Calculated properties

When In3AlSb4 (Amm2) is calculated with DFT-PBEsol, the volume is 33.2 Å³ per atom.